Computed values

crystal  case  method  remark  result
gaseous ZnCl2(PH3)  name: dichloro(phosphine)zinc  CCSD(T)//ωB97X-D3(BJ)  not checked against measurements; DFT may falsely share the charge between the ion's pieces  AIE (cation is a loosely bound fragment complex) 9.64 eV
gaseous AlEtCl  name: chloro(ethyl)aluminium  ωB97M-V//ωB97X-D3(BJ)  -  adiabatic ionization potential 6.73 eV
gaseous MeOCH2CH2OMe  name: 1,2-dimethoxyethane  r2SCAN-D4//ωB97X-D3(BJ)  -  adiabatic ionization potential 8.43 eV
gaseous NH2  name: amino radical  ωB97M-V//ωB97X-D3(BJ)  -  adiabatic ionization potential 11.11 eV
gaseous CHCC  -  ωB97M-V//ωB97X-D3(BJ)  not checked against measurements  adiabatic ionization potential 9.14 eV
gaseous GaCl2I  name: dichloroiodogallium  r2SCAN-D4//ωB97X-D3(BJ)  not checked against measurements  adiabatic ionization potential 9.80 eV; adiabatic electron affinity 2.11 eV
gaseous CH3CHNHCH(CH3)2  -  ωB97M-V//ωB97X-D3(BJ)  not checked against measurements  adiabatic ionization potential 5.10 eV
gaseous BClBr  name: bromochloroboron  B2GP-PLYP-D3(BJ)//ωB97X-D3(BJ)  -  adiabatic ionization potential 7.18 eV
gaseous VMe3  name: trimethylvanadium  CCSD(T)//ωB97X-D3(BJ)  not checked against measurements  IP_ad (cation rearranges during geometry optimization) 6.63 eV; E(neutral) − E(anion) with both at the neutral equilibrium geometry 0.85 eV; adiabatic electron affinity 1.12 eV; vertical detachment energy of the anion 1.31 eV
gaseous SiI4  name: silicon tetraiodide  ωB97M-V//ωB97X-D3(BJ)  not checked against measurements  IP_ad (cation rearranges during geometry optimization) 9.16 eV; E(neutral) − E(anion) with both at the neutral equilibrium geometry 0.89 eV; adiabatic electron affinity 1.79 eV; vertical detachment energy of the anion 2.74 eV
gaseous BEt  name: ethylboron  CCSD(T)//ωB97X-D3(BJ)  not checked against measurements  IP_ad (cation rearranges during geometry optimization) 8.63 eV
gaseous TaCl5(NH3)  name: amminepentachlorotantalum  ωB97M-V//ωB97X-D3(BJ)  not checked against measurements  adiabatic ionization potential 9.79 eV; E(neutral) − E(anion) with both at the neutral equilibrium geometry 2.12 eV; adiabatic electron affinity 2.44 eV; vertical detachment energy of the anion 2.72 eV
gaseous NiBr  name: nickel monobromide  B2GP-PLYP-D3(BJ)//ωB97X-D3(BJ)  not checked against measurements; a ground state's spin is unsure  adiabatic ionization potential 9.56 eV
gaseous AlMeI  name: iodo(methyl)aluminium  CCSD(T)//ωB97X-D3(BJ)  -  adiabatic ionization potential 6.69 eV
gaseous AlHMe  name: hydrido(methyl)aluminium  CCSD(T)//ωB97X-D3(BJ)  -  adiabatic ionization potential 6.59 eV
gaseous AlH2(NMe2)  name: (dimethylamido)dihydridoaluminium  CCSD(T)//ωB97X-D3(BJ)  not checked against measurements  adiabatic ionization potential 8.21 eV
gaseous Zr  name: zirconium atom  ωB97M-V//ωB97X-D3(BJ)  not checked against measurements; an atom's spin-orbit lowering may be too small  adiabatic ionization potential 6.56 eV
gaseous SiH2FCl  name: chlorofluorosilane  r2SCAN-D4//ωB97X-D3(BJ)  -  adiabatic ionization potential 11.27 eV
gaseous MoO2S  name: dioxosulfidomolybdenum  B2GP-PLYP-D3(BJ)//ωB97X-D3(BJ)  not checked against measurements  adiabatic ionization potential 9.54 eV; E(neutral) − E(anion) with both at the neutral equilibrium geometry 2.85 eV; adiabatic electron affinity 3.12 eV; vertical detachment energy of the anion 3.41 eV
gaseous GeHCl  name: chlorogermylene  PBE0-D3(BJ)//ωB97X-D3(BJ)  not checked against measurements  adiabatic ionization potential 9.28 eV; E(neutral) − E(anion) with both at the neutral equilibrium geometry 1.17 eV; adiabatic electron affinity 1.34 eV; vertical detachment energy of the anion 1.46 eV
gaseous CoCl2Br  name: bromodichlorocobalt  r2SCAN-D4//ωB97X-D3(BJ)  not checked against measurements; an electronic state is unsure  IP_ad (cation rearranges during geometry optimization) 10.95 eV
gaseous GeO  name: germanium monoxide  CCSD(T)//ωB97X-D3(BJ)  not checked against measurements  adiabatic ionization potential 11.06 eV; E(neutral) − E(anion) with both at the neutral equilibrium geometry 0.10 eV; adiabatic electron affinity 0.19 eV; vertical detachment energy of the anion 0.23 eV
gaseous CH3CH2CHCHO  -  ωB97M-V//ωB97X-D3(BJ)  not checked against measurements  IP_ad (cation rearranges during geometry optimization) 6.80 eV
gaseous Mo(CF3)Cl4  name: tetrachloro(trifluoromethyl)molybdenum  ωB97M-V//ωB97X-D3(BJ)  not checked against measurements  IP_ad (cation rearranges during geometry optimization) 8.23 eV